{"compound": "AgInSeTe", "space_group": "R3m", "method": "PET-OMat-S (machine-learned potential)", "remark": "without LO-TO splitting", "maximum zone-center phonon frequency (no LO-TO splitting) [cm^-1]": 214}
{"compound": "TiPtNi2", "space_group": "Cmcm", "method": "SevenNet-0 (machine-learned potential)", "remark": "without LO-TO splitting", "maximum zone-center phonon frequency (no LO-TO splitting) [cm^-1]": 249}
{"compound": "Be2HgZnTe4", "space_group": "P3m1", "method": "DFT (r2SCAN)", "remark": "without LO-TO splitting", "maximum zone-center phonon frequency (no LO-TO splitting) [cm^-1]": 479}
{"compound": "VRuFe4", "space_group": "F-43m", "system": "on the lattice of TaRuFe4", "method": "DFT (r2SCAN)", "remark": "doubtful; without LO-TO splitting", "maximum zone-center phonon frequency (no LO-TO splitting) [cm^-1]": 435}
{"compound": "Ca2SnSiAs4", "space_group": "I-4", "method": "PET-OMAD-S (machine-learned potential)", "remark": "without LO-TO splitting", "maximum zone-center phonon frequency (no LO-TO splitting) [cm^-1]": 407}
{"compound": "BiMoN3", "space_group": "Cmcm", "method": "DFT-PBEsol", "remark": "without LO-TO splitting", "maximum zone-center phonon frequency (no LO-TO splitting) [cm^-1]": 865}
{"compound": "Ca2Ti2SnSiO10", "space_group": "C2", "method": "hybrid DFT (HSE06)", "remark": "without LO-TO splitting", "maximum zone-center phonon frequency (no LO-TO splitting) [cm^-1]": 942}
{"compound": "Cu3PS4", "space_group": "P-43m", "system": "lattice parameters set to Cu3PSe4 values", "method": "DFT (r2SCAN)", "remark": "without LO-TO splitting", "maximum zone-center phonon frequency (no LO-TO splitting) [cm^-1]": 359, "measured": "unstrained Cu3PS4 (Pmn21): highest zone-centre phonon = 539 cm⁻¹ (298 K, A' mode, IR and Raman)"}